Computed values

| compound | space group | system | expt. | functional | remark | result |
|---|---|---|---|---|---|---|
| tetragonal TaRh | P4/mmm, #123 | using the VRh cell parameters | - | r2SCAN | - | density of states within about 0.2 eV of the Fermi level 0.590 states/eV per atom; mean Fermi velocity 7.691 10⁵ m/s |
| tetragonal Ru₂Cu | I4/mmm, #139 | using the Ru₂Pt cell parameters | - | HISS | - | density of states within about 0.2 eV of the Fermi level 0.577 states/eV per atom; mean Fermi velocity 6.300 10⁵ m/s |
| cubic ordered Ta₀.₅Nb₀.₅V₂ | F-43m, #216 | - | - | r2SCAN | doubtful: the average over energy may be far from the value at the Fermi level itself, and can even change the other way | density of states within about 0.2 eV of the Fermi level 1.581 states/eV per atom |
| orthorhombic Hf₃ZrC₂N₂ | Cmmm, #65 | - | - | HISS+SOC | - | density of states within about 0.2 eV of the Fermi level 0.197 states/eV per atom |
| rhombohedral Ti₂CoAl₃ | R-3m, #166 | using the Ti₂AgAl₃ cell parameters | - | TM | - | density of states within about 0.2 eV of the Fermi level 1.025 states/eV per atom |
| YZrN2 | R-3m | - | - | HSE06 | - | density of states within about 0.2 eV of the Fermi level 0.205 states/eV per atom; mean Fermi velocity 9.307 10⁵ m/s |
| monoclinic Ta₂VCo₂Ni | C2/m, #12 | - | - | optPBE-vdW | - | density of states within about 0.2 eV of the Fermi level 1.144 states/eV per atom |
| B20 manganese silicide | P2₁3, #198 | - | ordered moment 0.4 μB (B20, for Mn, approximate, helical ordered state) | MGGAC | - | density of states within about 0.2 eV of the Fermi level 0.288 states/eV per atom; spin polarisation near the Fermi level -38.98 %; largest spin moment on one atom 2.386 μB |
| tetragonal BaIrGe | P4/nmm, #129 | (001) in-plane biaxial strain of +3%, no out-of-plane cell relaxation | - | r2SCAN | - | density of states within about 0.2 eV of the Fermi level 0.668 states/eV per atom; energy relative to the unstrained cell 22.42 meV/atom; mean in-plane stress, positive in tension 3.822 GPa |
| hexagonal BaLiSi | P6₃/mmc, #194 | - | - | r2SCAN+SOC | - | density of states within about 0.2 eV of the Fermi level 1.470 states/eV per atom |
| rhombohedral Hf₂V₃Mn | R-3m, #166 | - | - | MS0 | - | density of states within about 0.2 eV of the Fermi level 1.049 states/eV per atom |
| orthorhombic Ca₂MgPd₂ | Immm, #71 | (001) in-plane biaxial strain of +2.4%, no out-of-plane cell relaxation | - | r2SCAN+D3(BJ)-ATM | - | density of states within about 0.2 eV of the Fermi level 0.405 states/eV per atom; energy relative to the unstrained cell 11.91 meV/atom; mean in-plane stress, positive in tension 3.362 GPa |
| tetragonal IrNiCu | I4mm, #107 | P = 5 GPa | - | PBEsol | - | density of states within about 0.2 eV of the Fermi level 1.274 states/eV per atom; mean Fermi velocity 2.673 10⁵ m/s |
| Mn2CoGe | F-43m | +1.5% uniaxial strain along [001] | - | MS-PBEl | - | density of states within about 0.2 eV of the Fermi level 1.079 states/eV per atom; mean Fermi velocity 2.507 10⁵ m/s; spin polarisation near the Fermi level -54.47 %; largest spin moment on one atom 3.324 μB; energy relative to the unstrained cell 0.066 meV/atom; uniaxial stress, positive in tension -0.601 GPa |
| HfZr2Se3Te3 | P3m1 | at 1.5 GPa | - | HSE06+D3(BJ) | - | density of states within about 0.2 eV of the Fermi level 0.172 states/eV per atom |
| tetragonal La₂Pd₂PBiO₂ | P4mm, #99 | - | - | HSE06 | - | density of states within about 0.2 eV of the Fermi level 0.354 states/eV per atom |